According to PBEsol, HfW<sub>2</sub>N (No. 129) (remark: without LO-TO splitting) has a highest zone-center phonon frequency of 587 cm-1.